Simulation summary

Calculations on Fe5Co6In (space group Immm) (under biaxial strain of +1.6% in the (001) plane) with HSE06 yield a DOS near EF (about ±0.4 eV) of 0.171 states/eV per atom, a spin polarisation of the electronic states near the Fermi level of 34.41 % and a largest local magnetic moment (spin contribution) of 3.270 μ_B.